- AcCuTeO6 [P312]: rSCAN magnetization M 0.22 μ_B/atom
- PbSiOSe2 [P212121]: r2SCAN shear sound speed (polycrystalline) 1.705 km s⁻¹, Debye temperature derived from elastic moduli 193.7 K
- SiP4Se7 [P-3m1]: BEEF-vdW cell volume per atom 22.1 Å³/atom
- Cs2CaZn2S4 [C2/m], -1% [010] uniaxial strain: r2SCAN+D3(BJ)-ATM (remark: doubtful) harmonic mean of the directional hole effective masses 0.860 mₑ
- Ag3AsO4 [P-43n], -3% biaxial strain in the (001) plane, other dimensions held: r2SCAN electronic density of states near the Fermi level (within about 0.4 eV) 0.249 states/eV per atom, ΔE vs. the undeformed cell 18.04 meV atom⁻¹, half-trace of the in-plane stress tensor (compression negative) -6.795 GPa
- Ta8Ru3Cu5 [P4mm]: HSE06 cell volume per atom 15.3 Å³/atom
- MoSnPtS6 [P3m1]: r2SCAN+rVV10 E_f -0.56 eV atom⁻¹
- Mg2NiCd [Fm-3m]: LDA K0 86 GPa
- In6Al2Sb3As5 [R3m]: r2SCAN E_f -0.33 eV atom⁻¹
- Na2HgSnSSe3 [Cm]: HSE06 (remark: doubtful: it includes the strain energy of another functional's geometry) E_f -0.70 eV atom⁻¹
- Fe5Si [P-3m1], -1% biaxial strain in the (0001) plane: PBEsol+DMFT largest screened d-shell local moment in the paramagnetic phase 2.187 Bohr magnetons, largest instantaneous d-shell moment m_inst 2.517 Bohr magnetons
- CaPb2S3 [I4/mmm]: r2SCAN harmonic mean of the directional hole effective masses 0.215 mₑ
- CO2 [Pbcn]: evGW@r2SCAN computed lowest direct bandgap 11.62 eV
- WN [P63mc], under biaxial strain of +1.6% in the (0001) plane, other dimensions fixed: r2SCAN (remark: doubtful) ΔE vs. the undeformed cell 12.30 meV atom⁻¹
- Sn2Sb2Te3S2 [Cm], -4.5% biaxial strain in the (100) plane, other dimensions held: r2SCAN ΔE vs. the undeformed cell 35.98 meV atom⁻¹, half-trace of the in-plane stress tensor (compression negative) -4.781 GPa
- NaO [Cmce]: LDA shear sound speed (polycrystalline) 3.382 km s⁻¹, Debye temperature derived from elastic moduli 487.8 K
- Au6In2Ge [C2/m]: r2SCAN lowest zone-centre optic mode frequency (negative when imaginary) -38.08 1/cm
- Ta4Se3S5 [Cm], Cm ordering, 58% unlike pairs: rev-vdW-DF2 electronic density of states near the Fermi level (within about 0.4 eV) 0.460 states/eV per atom
- Ti6CrAl5 [P2/m]: PBEsol cell volume per atom 15.4 Å³/atom
- PbCd3S4 [Pm], +2.25% biaxial strain in the (001) plane: PBEsol me* 0.29 mₑ
- MgZn3Se4 [P-4m2]: r2SCAN (remark: without LO-TO splitting) highest Γ-point phonon frequency 335 1/cm
- Pb2TiBiSe6 [R-3], -3% biaxial strain in the (0001) plane: MS1 electronic density of states near the Fermi level (within about 0.2 eV) 0.432 states/eV per atom
- Rh4Zn3As [I4/mmm], on the lattice of Rh4Zn3Sb: MS-B86bl electronic density of states near the Fermi level (within about 0.2 eV) 0.282 states/eV per atom
- UPd2Si2 [I4/mmm], +2.4% isotropic strain within the (001) plane: HSE06 electronic density of states near the Fermi level (within about 0.4 eV) 0.570 states/eV per atom
- MgIn2O4 [Cmce], lattice parameters set to MgLa2O4 values: HSEsol computed lowest direct bandgap 1.475 eV
- Co5Ni2Si2Ge2 [P3m1]: mBEEF (remark: doubtful: it includes the strain energy of another functional's geometry) E_f -0.27 eV atom⁻¹
- CaMg2BN3 [I4/mmm]: LDA harmonic mean of the directional hole effective masses 0.892 mₑ
- Ti4NbMoNi2 [P4/mmm]: PBEsol E_f -0.23 eV atom⁻¹
- CsAgCdSe2 [I-4m2], lattice parameters set to CsAgCdTe2 values: rev-vdW-DF2 strong-absorption onset (α = 10 μm⁻¹) 2.457 eV, reflectance at 589 nm 21.57 %, real part of the complex refractive index at 589 nm 2.666, imaginary refractive index (589 nm) 0.397, real part of the complex refractive index at 193 nm 1.159, imaginary refractive index (193 nm) 1.785
- Sc4RuCo [P4/mmm], +0.5% isotropic strain within the (001) plane: PBEsol magnetization M 0.10 μ_B/atom
- NbMoPtNi [Pmmm]: SCAN electronic density of states near the Fermi level (within about 0.2 eV) 0.711 states/eV per atom, average Fermi velocity 3.983 10⁵ m/s
- FeCo6Pd [Pmm2]: PBEsol magnetization M 1.59 μ_B/atom